Computed values

Nb2VAu2 in I4/mmm was studied in BLYP, where its average volume per atom equals 17.9 Å³ per atom.